When the (1 0 0) surface plane of Au$_5$Bi$_2$Sb$_4$ (C2/c) is calculated with r2SCAN+D4, the workfunction is 4.45 eV.

We ran r2SCAN+U on Ba$_6$Cm$_2$Mo$_3$O$_{18}$ (R$\bar{3}$) (remark: the magnetic order is undecided) and found that its highest magnetic moment on any atom is 6.19 μB, its saturation magnetization is 0.37 T and its energetic preference for ferromagnetism over the lowest-lying alternative ordering is 0.0 meV per magnetic atom.

We ran HSEsol on KGd$_3$O$_2$NI$_3$ (Fmmm) and found that its computed E$_{gap}$ is 3.15 eV.

We ran PBEsol against the same mixture relaxed again on CaZrSb2 (R-3m) (compare: mixture) and found that its E(compound) − E(competing-phase mixture) in PBEsol is 32 meV per atom.